crystal; space group; case; theory; result
cubic perovskite potassium tantalum oxide; -; biaxially strained by -2% in the (001) plane; GGA-PBE; "energy relative to the unstrained cell 16.86 meV/atom; mean in-plane stress, positive in tension -10.46 GPa"
In2PAs; No. 31; uniaxial [100] strain of -0.5%; GFN1-xTB (tight binding); "energy relative to the unstrained cell 0.134 meV/atom; uniaxial stress, positive in tension -0.268 GPa"
A15 V3Pb; Pm-3n; +0.8% uniaxial strain along [111]; SevenNet-0 (machine-learned potential); "energy relative to the unstrained cell 0.193 meV/atom; uniaxial stress, positive in tension 0.494 GPa"
ZrSi2O6; C2; +1% uniaxial strain along [100]; RPBE; "energy relative to the unstrained cell 0.346 meV/atom; uniaxial stress, positive in tension 0.661 GPa"